DFT results

cubic Ba₂PtFeZn₆ [Fm3̄m, No. 225], pressurized to 4 GPa | DFT (r2SCAN) | electronic density of states near the Fermi level (within about 0.2 eV) 0.466 states/eV per atom
MnNi2Al5 [I4/mmm] | DFT (LDA) | electronic density of states near the Fermi level (within about 0.2 eV) 0.352 states/eV per atom | spin polarization ratio near the Fermi energy -8.95 % | largest local spin magnetic moment μ_spin 2.144 μB
trigonal Ca₂PbCl₆ [P3̄1m, No. 162], ordering with P3̄1m symmetry, 33% of pairs unlike | rev-vdW-DF2 | cell volume per atom 29 Å3/atom
monoclinic MnF₃ [C2/c, No. 15], up-up-down-down magnetic structure | DFT (r2SCAN) | total magnetic moment per atom 0.0 μB/atom
Ta5Nb3 [P4/mmm] | SCAN | electronic density of states near the Fermi level (within about 0.2 eV) 1.445 states/eV per atom
rhombohedral In₈PAs₄Sb₃ [R3m, No. 160] | DFT (r2SCAN) | cell volume per atom 31 Å3/atom
InGaPAs [Cm], +1% uniaxial strain along [001] | DFT (r2SCAN) | strain energy per atom 0.765 meV atom⁻¹ | uniaxial stress (tension positive) 1.028 GPa
Cu8InSn2 [C2/m] | hybrid DFT (HSE06) | theoretical VBM–CBM gap 0.0 eV
rhombohedral HoKSe₂ [R3̄m, No. 166] | r2SCAN+SOC | theoretical VBM–CBM gap 0.8 eV
monoclinic Sc₃GaAl₄N₈ [Cm, No. 8], +2% biaxial strain in (010), no Poisson relaxation | hybrid DFT (HSE06) | theoretical VBM–CBM gap 4.2 eV
orthorhombic Lu₂RhCuGe₄ [Amm2, No. 38] | vdW-DF2 | electronic density of states near the Fermi level (within about 0.2 eV) 0.301 states/eV per atom
hexagonal SrPdSb [P6₃/mmc, No. 194] | OFR2 | formation energy from the elements -0.9 eV/atom